Simulation summary

cupric oxide, atomically thin sheet / revPBE / near-Fermi-level density of states (DOS, window half-width ≈ 0.4 eV) 0.503 states/eV per atom